Simulation summary

Formula & Space group & Case & Theory & Remark & net magnetic moment of the simulation cell (spin only) [Bohr magnetons] & Largest atomic spin magnetic moment [Bohr magnetons] \\
\hline
GeSi4 & R-3m, #166 & magnesium replacing silicon (site 4 of 4), 4.17% Mg & r²SCANh & doubtful & 0.500 & 0.072 \\